* tetragonal ZrBaN2 in P4/nmm, tetragonal: an optimally tuned hybrid (PBE-based) optimally tuned short-range exact-exchange fraction 14.8 %, WF spread Ω for the orbital used to tune the hybrid 2.66 Å²
* BaCuSF in P4/nmm: an optimally tuned hybrid (PBE-based) optimally tuned short-range exact-exchange fraction 24.9 %, WF spread Ω for the orbital used to tune the hybrid 2.18 Å²